First-principles data

With r²SCAN+rVV10, we obtain for the reaction Hf(NMe2)4 → C8H23HfN4* + H* (by C-H scission; Hf(NMe2)4 = tetrakis(dimethylamido)hafnium) at a full inhibitor layer of trimethylamine (bound by NMe3 → C3H8N* + ½ H2; 3.2 per nm²), less one molecule per cell, on bare ruthenium(0001) (1.57 nm² cell) a transition-state C–H distance (reacting atoms) of 1.56 angstrom, a transition-state H–Ru distance (reacting atoms) of 1.68 angstrom and a transition-state C–Ru distance (reacting atoms) of 2.36 angstrom.

Calculations on the reaction HfCp(NMe2)3 → C11H22HfN3* + H* (by C-H scission; HfCp(NMe2)3 = (cyclopentadienyl)tris(dimethylamido)hafnium) at a full inhibitor layer of methanethiol (bound by MeSH → CH3S* + ½ H2; 6.1 per nm²) on bare copper(111) (1.48 nm² cell) with r²SCAN+rVV10 (remark: the inhibitors move aside, over an unknown barrier) yield a transition-state C–H distance (reacting atoms) of 1.86 angstrom, a transition-state H–Cu distance (reacting atoms) of 1.98 angstrom and a transition-state C–Cu distance (reacting atoms) of 3.59 angstrom.

Calculations on the reaction Mo(PhEt)2 → C16H19Mo* + H* (by C-H scission; Mo(PhEt)2 = bis(ethylbenzene)molybdenum) at a full inhibitor layer of bis(dimethylamino)dimethylsilane (bound by SiMe2(NMe2)2 → SiC4H12N* + C2H6N*; 1.3 per nm²), less one molecule per cell, on bare tungsten(110) (1.48 nm² cell) with r²SCAN+rVV10 yield a transition-state C–H distance (reacting atoms) of 1.37 angstrom, a transition-state H–W distance (reacting atoms) of 1.82 angstrom and a transition-state C–W distance (reacting atoms) of 2.32 angstrom.